Calculated properties

When the reaction Zr(CH3O)(MeCp)(CH3)* → Zr(MeCp)(CH3)* + CH3O* on Al-terminated D023-ZrAl3(110) is calculated with harmonic transition-state theory on rev-vdW-DF2 (remark: this method missed its lab check on barriers), the log₁₀ of the forward rate constant k<sub>f</sub> (s⁻¹) at 200 °C is 5.4, the log₁₀ of the forward rate constant k<sub>f</sub> (s⁻¹) at 300 °C is 6.8, the log₁₀ of the forward rate constant k<sub>f</sub> (s⁻¹) at 400 °C is 7.7 and the log10 of the backward rate constant in site⁻¹ s⁻¹ at 300 °C and unit coverages is 4.0.
We ran HSE06 on a Mn<sub>Ga</sub>-Zn<sub>Ga</sub> pair in wurtzite GaN (space group #186) (ground-state structure at each charge state q) (remark: not checked against measurements) and found that its change in charged-state formation energy at E<sub>F</sub> = VBM, q = -1, hydrostatic ΔV/V = -1.5% is 62 meV, its change in charged-state formation energy at E<sub>F</sub> = VBM, q = -1, hydrostatic ΔV/V = +1.5% is -64 meV, its formation enthalpy change of the defect in charge state -1 with -2% equibiaxial strain in the (001) plane, Fermi energy at the valence-band edge is 72 meV, its formation enthalpy change of the defect in charge state -1 with +2% equibiaxial strain in the (001) plane, Fermi energy at the valence-band edge is -322 meV, its E<sub>form</sub>(ε = -1%) − E<sub>form</sub>(ε = 0), uniaxial σ ∥ [100], q = -1, E<sub>F</sub> = E<sub>V</sub>, lowest-energy orientation is -28 meV and its E<sub>form</sub>(ε = +1%) − E<sub>form</sub>(ε = 0), uniaxial σ ∥ [100], q = -1, E<sub>F</sub> = E<sub>V</sub>, lowest-energy orientation is -78 meV.
When the band of the Si-N stretch of NH2 bonded to Si (mixed with the motion of the slab's own bonds; 5 modes per cell) at the reacting site before the step N-H* + Hf(NEtMe)4 → N-Hf(NEtMe)3* + HNEtMe on β-Si3N4(0001) with 6.0 NH2 and 6.0 NH per nm² (1.5 nm² cell) is calculated with r2SCAN+rVV10 (remark: not checked against measurements), the surface-normal component of the infrared intensity per cell is 110 km/mol.
When the etch step (*Si)GeH2Cl + H2O(g) → *SiH + GeH2Cl(OH)(g) (H2O breaking the last Ge-Si back bond) on hydrogen-terminated silicon (111) with one Si-H bond per top-layer atom (simulation box with 1.15 nm² in-plane area) is calculated with HSE06-D3(BJ)//r2SCAN+rVV10 (remark: not checked against measurements), the E<sub>ads</sub> = E(surface + reactant) − E(surface) − E(reactant) is -0.23 eV, the energy of reaction for infinitely separated reactants and products is 0.51 eV, the energy change on forming the adsorbed products from the separated reactants is 0.23 eV and the desorption energy E<sub>des</sub> of the volatile product is 0.28 eV.
When a Li<sub>Ga</sub>-S<sub>O</sub> pair in beta-Ga<sub>2</sub>O<sub>3</sub> (space group #12) (charge +1, spin 1/2, on the Ga site with 4 O at a mean 1.84 Å and the O site with 3 Ga at a mean 1.91 Å, about C1 symmetry, nucleus: O with 3 Ga at 1.84 to 1.90 Å, 3.22 Å from the atom with the most spin) is calculated with HSE06 (remark: this charge is never the stable one), the isotropic ¹⁷O HFCC is -9.17 MHz, the ¹⁷O anisotropic hfi parameter (A∥ − a)/2 is -3.39 MHz, the ¹⁷O quadrupole coupling constant is 7.25 MHz, the quadrupole asymmetry parameter is 0.15, the net spin within the atom's Voronoi cell is 0.022 electrons and the N<sub>s</sub>↑ − N<sub>s</sub>↓ in the atom's PAW sphere is 0.001 electrons.
We ran harmonic transition-state theory on RPBE//rev-vdW-DF2 on the reaction of Al(CH3CH(CH2)CH3)3F* with RuF4* to give Al(CH3CH(CH2)CH3)2F* and Ru(CH3CH(CH2)CH3)F4* on the Al/Ru-terminated (110) surface of RuAl (remark: the barrier may be too low, as DFT didn't follow the whole path) and found that its log10 of the forward rate constant in s⁻¹ at 200 °C, per site at unit coverages is 5.0, its log10 of the forward rate constant in s⁻¹ at 300 °C, per site at unit coverages is 6.5, its log10 of the forward rate constant in s⁻¹ at 400 °C, per site at unit coverages is 7.5 and its log10 of the backward rate constant in site⁻¹ s⁻¹ at 300 °C and unit coverages is -2.1.
We ran r2SCAN on an O atom (bonded to 1 Ga and 3 Zn; to 1 Ga and 2 Zn without the defect; 3.42 Å from the defect) at an O vacancy (charge +2; the missing O was bonded to 1 Ga and 2 Zn; nearest metals Zn at 1.7 Å, Ga at 2.6 Å, Zn at 3.1 Å, Zn at 3.2 Å and Ga at 3.3 Å) in amorphous Ga-Zn oxide (Ga:Zn = 1:2) (remark: not checked against measurements; a learned potential made the glass; without the cell's charged background, about 0.2 eV higher per unit of positive charge; with the core hole its sign may differ) and found that its O 1s XPS binding energy shift (initial-state approximation) referenced to the mean of all O sites in the defect-free film is -0.48 eV and its initial-state O 1s core-level binding energy shift relative to the same atom in the defect-free structure is -0.45 eV.
We ran r2SCAN+rVV10 on Ti(NMe2)4 adsorbed on clean Ta(110) (adsorbed without dissociation, 0.81/nm²) and found that its surface deformation energy is 0.78 eV, its ΔE<sub>def</sub> of the adsorbate is 2.03 eV, its interaction energy between the deformed adsorbate and the deformed surface is -6.22 eV and its ΔE<sub>c</sub>,nl on adsorption (nonlocal dispersion term) is -1.23 eV.
When fcc Au Σ11 (113)[1-10] symmetric tilt grain boundary containing S solute (areal solute density 1/0.71 nm⁻²) is calculated with PBEsol (remark: only its sign in r2SCAN was checked against measurements), the Rice-Wang embrittlement energy per solute atom, signed negative for embrittlers and positive for cohesion enhancers, solute not redistributed after cleavage is -1.47 eV.
When thermal ALD of CuAl2 on Al/Cu-terminated θ-CuAl2(101) from Cu(acac)2, then Al(N(CH3)2)3, then H2 (doses: 10 Pa for 2 s then 100 Pa for 10 s then 100 Pa for 10 s, with 5 s purges, acac: acetylacetonate) is calculated with a mean-field microkinetic model on r2SCAN+rVV10//rev-vdW-DF2 (worse than guessing on published processes) (remark: this model missed its lab check; growth from the precursor alone may be false; the precursor already loosens a ligand as it lands; the model has no sink for the precursor's carbon, so any that stays limits growth; saturation is unsure, as dense layers rebuild the surface; no growth of CuAl2, with solid C favoured; that may be false, as this functional puts deposition too far uphill; not yet steady), the net areal density of Al atoms added per cycle at 200 °C is -0.047 atoms/nm² and the net areal density of Cu atoms added per cycle at 200 °C is 0.013 atoms/nm².
When an O vacancy near the interface of orthorhombic Hf<sub>0.5</sub>Zr<sub>0.5</sub>O<sub>2</sub>(100) on amorphous Al<sub>2</sub>O<sub>3</sub> (2.3 Å into the amorphous Al2O3 from interface 1, total charge 0, reaction: the O vacancy + H2 → 2 H on its cations) is calculated with HSE06 + transition-state theory with a kT/h prefactor (remark: one path at one site in one model; not checked against measurements), the lg(k<sub>f</sub>/s⁻¹), ZPE-corrected, at 125 °C is 2.4, the lg(k<sub>f</sub>/s⁻¹), ZPE-corrected, at 400 °C is 6.9, the log10(k<sub>rev</sub>/s⁻¹) with zero-point energy correction at 125 °C is -12.6 and the log10(k<sub>rev</sub>/s⁻¹) with zero-point energy correction at 400 °C is -1.9.
When a surface Y atom (bonded to 5 O, and to Cl of the adsorbate; 0.9 Å below the adsorbate-free surface's top heavy atom; one of 3 alike) beside reacted SiMe3Cl (split into C3H9Si (on O and Y) and Cl (on Y)) on clean Y<sub>2</sub>O<sub>3</sub>(111) (bixbyite, space group Ia-3) (adsorbate coverage of 0.52 per nm²) is calculated with HSE06 ΔSCF on r2SCAN+rVV10 geometries (remark: its lab check passed, but had no case like this; its calibration, in a metal, may not carry over; other products may be lower; less sure for a transition metal in a compound), the Y 3d5/2 binding energy (referenced to the vacuum level of the adsorbate-free surface, calibrated to one measured line) is 161.14 eV.